First-principles data

CsCl-type cadmium monoxide by HSE06 with spin-orbit coupling -> signed inversion gap at the HSE06 level (positive if normal, negative if inverted) 0.82 eV, Eg (HSE06+SOC) 0.00 eV, HSE06 topological band gap 0.00 eV